According to r²SCAN, Ca$_2$Ag$_2$Ge (C2/c) has a principal component of the electric field gradient at the calcium site of -0.93 ×10²¹ V/m², an electric field gradient asymmetry η at the calcium nucleus of 0.33, a magnitude of the Ca quadrupole coupling constant of 0.920 MHz, a highest Ca NQR frequency of 0.195 MHz, a principal component of the electric field gradient at the silver site of 17.5 ×10²¹ V/m² and an electric field gradient asymmetry η at the silver nucleus of 0.27.
At the r2SCAN+rVV10 level, Eu(NH3)2Br2 (C2/m) shows a Eu magnetic moment of 6.81 μ_B.